Task: estimate the HSEsol+SOC result for NiSi₄Ti (F222) (on the lattice of TiNiGe4).
Answer: electronic density of states near the Fermi level (within about 0.2 eV) 0.378 states/eV per atom